According to r2SCAN meta-GGA, a MoRu(100) slab in C2 (7.0 Å thin film) has a N(E) within ~0.2 eV of E_F of 1.015 states/eV per atom.

At the BEEF-vdW level, LuCoH3 in Cmcm shows a N(E) within ~0.2 eV of E_F of 0.229 states/eV per atom.

At the GGA-PBEsol level, a (110) film of Co2Pt (about 7 Å thick ({100} on the underlying cubic axes), with Rh for the outermost Co) shows a N(E) within ~0.2 eV of E_F of 1.430 states/eV per atom, a spin polarization around the Fermi energy of -16.47 % and a maximum local spin moment of 1.871 μB.

According to HISS, the (10-10) surface of Mg2MnNi3 in P63/mmc (8.4 Å film) has a N(E) within ~0.2 eV of E_F of 0.266 states/eV per atom, a spin polarization around the Fermi energy of -21.36 % and a maximum local spin moment of 4.031 μB.

At the vdW-DF-C09 level, a B19 WIr(110) slab (3.5 Å thin film) shows a N(E) within ~0.2 eV of E_F of 0.862 states/eV per atom.

According to optB88-vdW, the (11-20) surface of PdCu2Sn2 in P-6m2 (4.4 Å film) has a N(E) within ~0.2 eV of E_F of 0.411 states/eV per atom.

At the GGA-PBEsol level, the (10-11) surface of Ca4Ag2Ga in R-3m (4.4 Å film) shows a N(E) within ~0.2 eV of E_F of 0.902 states/eV per atom.

At the MVS level, V4NiGa in Cmmm shows a N(E) within ~0.2 eV of E_F of 0.660 states/eV per atom.